First-principles data

compound; space group; case; theory; remark; result
Bi6S5Se2Te4Zn2; P-3m1, No. 164; -; r²SCAN+rVV10; -; mean atomic volume 28.3 A^3/atom
AlO3Ti; R32, No. 155; -; r2SCAN meta-GGA; -; "ρ_calc 4.29 g/cc; formation energy with respect to competing phases 77 meV/atom; cohesion energy 6.52 eV atom⁻¹"
MgP2; P41212, No. 92; -; DD-RSH-CAM; -; computed Eg 2.41 eV
AlFO4W; C2/c, No. 15; -; r2SCAN meta-GGA; -; mean atomic volume 14.0 A^3/atom
F4PbSn; P4/mmm, No. 123; -; DD-RSH-CAM with spin-orbit coupling; -; computed DD-RSH-CAM Eg(min. direct) − Eg(fundamental) 0.08 eV
Bi2ILaO4; P4/mmm, No. 123; -; r2SCAN meta-GGA; -; E_form -2.05 eV atom⁻¹
GeHf; Pnma, No. 62; -; r2SCAN meta-GGA; -; bulk modulus 137 GPa
Hf2Re6Y; Cmcm, No. 63; (100) face; r2SCAN meta-GGA; -; surface formation energy 2.71 J/m^2
NbO4Ta; C2/m, No. 12; -; the study of doping limits (r²SCAN, against HSE06's band edges); -; n-type doping limit below the conduction band minimum 0.06 eV
Au3GeLa4; Pmm2, No. 25; -; r2SCAN meta-GGA; the magnetic order is undecided; magnetic moment 0.04 μB/atom
F4Ti; P1, No. 1; (010) face; r²SCAN+U+rVV10; -; surface formation energy 0.26 J/m^2
Al2Cu2O5; Pna21, No. 33; (110) face; r²SCAN+U; -; surface formation energy 1.27 J/m^2
Ni4Sb2Y; I4/mcm, No. 140; -; r2SCAN meta-GGA; -; E_form -0.43 eV atom⁻¹
CsBa6HfRu4O18; P-3m1; -; r²SCAN+rVV10; the magnetic order is undecided; "maximum local magnetic moment 1.29 μB; Js 0.02 T; magnitude of the spin polarization at the Fermi level 100 %; energy of the lowest non-ferromagnetic order relative to the ferromagnetic state -124 meV per magnetic atom"
Ga7Sn8Ti20; C2/m, No. 12; -; r2SCAN meta-GGA; -; E_form -0.46 eV atom⁻¹
MnSn; P6/mmm; -; r2SCAN meta-GGA; -; magnetic moment 0.00 μB/atom
GeW; P213, No. 198; -; r2SCAN meta-GGA; -; magnetic moment 0.00 μB/atom
Li2Ni5O6; P-3m1; -; r²SCANh; the magnetic order is undecided; "maximum local magnetic moment 1.68 μB; Js 0.00 T; energy of the lowest non-ferromagnetic order relative to the ferromagnetic state -95 meV per magnetic atom"
BGa3N4; Cm, No. 8; -; HSE06 hybrid DFT; -; computed Eg 3.64 eV
BiO3Rh; Cmcm, No. 63; -; r2SCAN meta-GGA; -; "ρ_calc 9.81 g/cc; formation energy with respect to competing phases 1 meV/atom; cohesion energy 4.35 eV atom⁻¹"
Cu3Al5As2Se6; I-43m; -; r²SCAN+rVV10; -; "shear modulus 34 GPa; Young modulus 89 GPa"
Be2CaN2; I4/mcm, No. 140; -; G0W0 from r²SCAN; -; computed G0W0+SOC direct–fundamental gap difference 0.11 eV
Mg8TiBe8Sn15P32; P-4; -; r²SCANh; -; E_form -0.35 eV atom⁻¹
AsLiO6Te; P42nm, No. 102; -; r2SCAN meta-GGA; -; ε∞ (r2SCAN) 4.23